Simulation summary

ZrNbN2 in P4/mmm, No. 123 by DFT-PBE → calculated band gap 0.00 eV
Bi2Se2Te, sheet, two layers, turned 180°, Se over Te by HSE06@PBE → calculated band gap 1.34 eV
Hf3ZrSiCN2 in P1, No. 1, 2 + 2 superlattice by DFT-PBE → calculated band gap 0.00 eV
Sn4TeSeS6 in C2, No. 5, 2 + 2 superlattice by DFT-r2SCAN → calculated band gap 1.85 eV
Na2O in Pn-3m, No. 224 by DFT-r2SCAN → calculated band gap 1.03 eV
PbCl2 in P42/mnm by LDA (VWN) → calculated band gap 2.88 eV [lab value: PbCl2 (orthorhombic, Pnma): band gap = 4.86 eV (5 K, from n=1 and n=2 excitons, assumed hydrogenic, exciton series)]
MoSTe, sheet, two layers, parallel, Te over a hollow by DFT (LDA) (remark: doubtful: the gap is so narrow that the bands may be crossed or inverted) → calculated band gap 0.03 eV
Ca2TeSe in P4/nmm, No. 129, 4 + 4 superlattice by HSE06@PBE → calculated band gap 2.35 eV